rhombohedral Zn<sub>7</sub>S<sub>4</sub>Se<sub>3</sub> in R3m, rhombohedral, +1.6% biaxial strain in the (0001) plane by r²SCAN => electron band mass 0.16 m_0
MnTiO3 in R3c by PBE (remark: doubtful) => electron band mass 2.54 m_0
trigonal BaSrCaMgSi<sub>2</sub>O<sub>8</sub> in P3m1, trigonal, -1.5% uniaxial strain along [0001] by PBE => electron band mass 0.42 m_0
trigonal LaYIn<sub>2</sub>O<sub>6</sub> in P3m1, trigonal, at 6 GPa by mBJ => electron band mass 0.48 m_0
monoclinic ordered Zn<sub>0.5</sub>Cd<sub>0.5</sub>Ga<sub>2</sub>Se<sub>4</sub> in C2, monoclinic by PBE => electron band mass 0.14 m_0
calcite-type CdCO<sub>3</sub>, +0.75% biaxial strain in the (10-10) plane by r²SCAN => electron band mass 0.57 m_0
tetragonal ordered Zr<sub>0.75</sub>Ti<sub>0.25</sub>O<sub>2</sub> in I-42m, tetragonal by r²SCAN => electron band mass 2.74 m_0
monoclinic ZrGeSi<sub>2</sub>O<sub>8</sub> in C2, monoclinic, -4.5% biaxial strain in the (100) plane, other dimensions held by PW91 => electron band mass 0.69 m_0
MgCdTe2 in R3m, -1% biaxial strain in the (0001) plane by PBEsol => electron band mass 0.11 m_0
GaAl2P2N in Imm2 by PBEsol => electron band mass 0.22 m_0
ScAlO3 in C2/c, at 8 GPa by r²SCAN (remark: doubtful) => electron band mass 2.44 m_0
monoclinic ordered W<sub>0.25</sub>Mo<sub>0.75</sub>Se<sub>0.75</sub>S<sub>0.75</sub>Te<sub>0.5</sub> in Pm, monoclinic by PBE+D3(BJ) => electron band mass 0.49 m_0
alpha-berlinite (AlPO<sub>4</sub>), at 20 GPa by PBE => electron band mass 0.46 m_0
lithium niobite (LiNbO<sub>2</sub>), +2% biaxial strain in the (11-20) plane by PBEsol => electron band mass 1.36 m_0
tetragonal ordered BaTi<sub>0.5</sub>Zr<sub>0.5</sub>O<sub>3</sub> in P4/mmm, tetragonal, +2% uniaxial strain along [100] by r²SCAN => electron band mass 0.68 m_0
ZnSn<sub>2</sub>O<sub>3</sub>, sheet by PBE => electron band mass 0.53 m_0